First-principles data

compound & space group & method & remark & result \\
\hline
cubic rhenium(VI) oxide & - & DFT (PBEsol) & doubtful & near-Fermi-level density of states (DOS, window half-width ≈ 0.4 eV) 0.281 states/eV per atom \\
ZnNi3Fe2 & Pmmm & DFT (PBEsol) & - & near-Fermi-level density of states (DOS, window half-width ≈ 0.4 eV) 0.761 states/eV per atom; spin polarisation of the electronic states near the Fermi level -30.41 %; maximum local spin moment 2.464 Bohr magnetons \\